{"compound": "clean molybdenum (110) surface", "system": "bis(ethylcyclopentadienyl)ruthenium adsorbed on a full inhibitor layer of butanal (bound by butanal → C4H7O* + ½ H2; 5.9 per nm²), less one molecule per cell,, 1.54 nm² supercell, gas pressure 10 Pa", "method": "transition-state theory on rev-vdW-DF2//r2SCAN+rVV10", "remark": "not checked against measurements; with estimated vibrations", "log10 θ_eq of the intact molecule at 250 °C, neglecting reactions": -9.3}
{"compound": "RhF2 on Rh(111)", "method": "rev-vdW-DF2", "shortest bond from adsorbate Rh to surface Rh [angstrom]": 2.48, "minimum bond length from adsorbed-species fluorine to surface rhodium [angstrom]": 2.14, "maximum Rh–F bond distance in the adsorbate [angstrom]": 2.00}
{"compound": "Al3 Ir1", "space_group": "P63/mmc", "system": "Ir_Al defect, Al site, Wyckoff 2b", "method": "RPBE + defect scattering theory", "remark": "not checked against measurements; the lattice has imaginary phonons in one or more functionals", "average residual resistivity per at.% over crystal directions, dilute limit [μΩ cm per at.%]": 96.2}
{"compound": "gas-phase adduct of RhCl(PF3)2 with HCOOH preceding protonolysis to Rh(HCOO)(PF3)2 and HCl", "system": "singlet state", "method": "PW6B95-D3(BJ)//ωB97X-D3(BJ)", "remark": "not checked against measurements", "enthalpy relative to the separated reactants at 298 K [kJ mol⁻¹]": -120.8}
{"compound": "amorphous oxide of In and Zn in the atomic ratio 1:2", "system": "O atom (bonded to 1 In and 3 Zn; 3.01 Å from the defect) at an O vacancy (charge 0; the missing O was bonded to 4 In; nearest metals In at 1.7 Å, In at 1.8 Å, In at 2.5 Å, Zn at 2.9 Å and In at 2.9 Å)", "method": "DFT-r2SCAN", "remark": "not checked against measurements; a learned potential made the glass; includes a lasting rearrangement of the glass; with the core hole its sign may differ", "O 1s BE shift (initial state only) vs. mean O BE of the defect-free film [eV]": -0.20, "initial-state O 1s core-level binding energy shift relative to the same atom in the defect-free structure [eV]": -0.06}
{"compound": "bare (100) face of TiN", "system": "(1-ethyl-1,4-cyclohexadiene)(ethylbenzene)ruthenium adsorbed on a full inhibitor layer of butanal (bound by butanal → C4H7O* + ½ H2; 5.6 per nm²), less one molecule per cell,, 1.78 nm² supercell, gas pressure 10 Pa", "method": "transition-state theory on rev-vdW-DF2//r2SCAN+rVV10", "remark": "not checked against measurements; with estimated vibrations", "log10 θ_eq of the intact molecule at 250 °C, neglecting reactions": -10.5}
{"compound": "amorphous InGaZnO4 generated with a cooling rate of 270 K/ps", "system": "O atom (bonded to 1 In, 1 Ga and 1 Zn; 3.10 Å from the defect) at interstitial H (charge +1; as a hydroxyl; nearest metals Zn at 2.5 Å, Zn at 2.5 Å, In at 2.7 Å, Ga at 3.0 Å and Ga at 3.0 Å)", "method": "HSE06 on r2SCAN geometries", "remark": "such values missed their lab check; a learned potential made the glass", "¹⁷O QCC (C_Q) [MHz]": 6.37}
{"compound": "bond scission of adsorbed CH3N(CH2)NH2 that gives CH3N(CH)NH2* and H* on ruthenium (0001)", "method": "harmonic transition-state theory on r2SCAN+rVV10//rev-vdW-DF2", "remark": "the same calculation in rev-vdW-DF2 missed its lab check on barriers", "log10(k_1/s⁻¹), forward step, T = 200 °C": 8.9, "log10(k_1/s⁻¹), forward step, T = 300 °C": 9.7, "log10(k_1/s⁻¹), forward step, T = 400 °C": 10.2, "lg(k_rev/s⁻¹) at 300 °C, site-normalised, unit coverages": 6.8}